H-terminated Si(001)-(2×1), reaction SnH4(g) + H* → SnH3* + H2(g) (exchange with a surface group; the two bonds swap partners) at a surface Ge atom next to Si, lateral cell area of 2.36 nm²
functional: transition-state theory on ωB97M-V//r²SCAN+rVV10
remark: not checked against measurements
log10 of the rate constant in s⁻¹ from the adsorbed state at 800 °C: 2.0

otherwise clean Si(111)2×2 with adatoms, reaction H* + H* → H2(g) (recombinative desorption) at an adatom and the nearest rest atom (Si-H and Si-H), lateral cell area of 1.54 nm²
functional: transition-state theory on RPBE//r²SCAN+rVV10
remark: r2SCAN+rVV10 missed its lab check on barriers
log10(k/s⁻¹) at 400 °C: -2.4
log10(k/s⁻¹) at 600 °C: 1.3
log10(k/s⁻¹) at 800 °C: 3.6
log10(k/s⁻¹) at 1000 °C: 5.2

F-terminated α-quartz SiO₂(0001) (9.7 F/nm²), etch step (*O)2SiF2 + HF(g) + HF(g) → (*O)SiF3 + *OH + HF(g) (HF breaking the Si-O back bond, with a second HF as the proton's relay), 1.44 nm² slab model
functional: transition-state theory on HSE06-D3(BJ)//r²SCAN+rVV10
remark: r2SCAN+rVV10 missed its lab check on barriers
log10 of the rate constant in s⁻¹ for reaction from the adsorbed state at 25 °C: -6.3
log10 of the rate constant in s⁻¹ for reaction from the adsorbed state at 250 °C: 0.6
log10 of the rate constant in s⁻¹ for reaction from the adsorbed state at 600 °C: 4.2